First-principles data

crystal	symmetry	system	functional	result
tetragonal HfH2	-	(001) plane strained biaxially by -1.6%	DFT-PBEsol	ab-plane ρ × λ 17.59 10⁻¹⁶ Ω m²; ρλ along the c-axis 16.61 10⁻¹⁶ Ω m²; strain energy Es 2.780 meV per atom; average in-plane stress (σxx + σyy)/2 (tensile > 0) -2.892 GPa
NaIn	No. 227	(001) plane strained biaxially by +2.4%	DFT-PBEsol	ab-plane ρ × λ 26.05 10⁻¹⁶ Ω m²; ρλ along the c-axis 34.76 10⁻¹⁶ Ω m²; strain energy Es 1.972 meV per atom; average in-plane stress (σxx + σyy)/2 (tensile > 0) 0.582 GPa
HfNbN2	No. 187	-	DFT-r2SCAN	ab-plane ρ × λ 11.04 10⁻¹⁶ Ω m²; ρλ along the c-axis 35.20 10⁻¹⁶ Ω m²
rock-salt TiN	No. 225	[001] axis strained uniaxially by +2.4%	DFT-PBEsol	ab-plane ρ × λ 5.906 10⁻¹⁶ Ω m²; ρλ along the c-axis 6.092 10⁻¹⁶ Ω m²; strain energy Es 9.769 meV per atom; tension-positive uniaxial stress 12.97 GPa
PtAg2	No. 164	-	optB88-vdW	ab-plane ρ × λ 7.994 10⁻¹⁶ Ω m²; ρλ along the c-axis 15.50 10⁻¹⁶ Ω m²
LaPd2	No. 191	-	DFT-PBEsol	ab-plane ρ × λ 12.95 10⁻¹⁶ Ω m²; ρλ along the c-axis 25.09 10⁻¹⁶ Ω m²
kotulskite (PdTe)	No. 194	(0001) plane strained biaxially by -1.5%	DFT-r2SCAN	ab-plane ρ × λ 14.25 10⁻¹⁶ Ω m²; ρλ along the c-axis 7.246 10⁻¹⁶ Ω m²; strain energy Es 4.689 meV per atom; average in-plane stress (σxx + σyy)/2 (tensile > 0) -2.281 GPa
Zr3CN2	No. 139	-	DFT-r2SCAN	ab-plane ρ × λ 8.790 10⁻¹⁶ Ω m²; ρλ along the c-axis 17.23 10⁻¹⁶ Ω m²; VRH Poisson's ratio 0.217; longitudinal acoustic velocity (polycrystalline average) 8.330 km s⁻¹; transverse wave speed cT in a polycrystalline solid 5.007 km s⁻¹; Debye temperature from elastic wave velocities 712.4 K